Calculated properties

Formula; Case; Theory; Remark; Shortest bond from adsorbate Mo to surface Mo [Å]; Shortest Cl–Mo bond length between adsorbate and surface [Å]; max. Mo-Cl bond length (adsorbate) [Å]
MoCl5 adsorbed on CO-precovered Mo(321) with 7.2 CO per nm²; 1.11 nm² cell; rev-vdW-DF2; "the layer rearranges into a higher form than its reference, and a lower one may exist; it may split as it lands"; 2.66; 2.41; 2.51